First-principles data

Zr3Ni6Ga2 (space group Im-3m) by r2SCAN => CIE L* 83, redness (a*) 2, color parameter b* 6, chroma (C*ab) 6